r²SCAN predicts that PaOF₃ (R3̄c, No. 167) has an energy relative to competing phases of -8 meV/atom. rev-vdW-DF2 gives TlO (P4mm, No. 99) a calculated density of 8.81 g/cm^3.